DFT results

amorphous-phase InGaZnO4, Zn atom (bonded to 4 O; 2.74 Å from the defect) at an O vacancy (charge +2; the missing O was bonded to 1 In and 3 Zn; nearest metals Zn at 2.0 Å, In at 2.2 Å, Zn at 2.4 Å, Zn at 2.7 Å and Zn at 3.3 Å) / r²SCAN (remark: such values missed their lab check; a learned potential made the glass; includes a lasting rearrangement of the glass) / ⁶⁷Zn C_Q: -16.9 MHz / asymmetry parameter of the nuclear quadrupole interaction: 0.88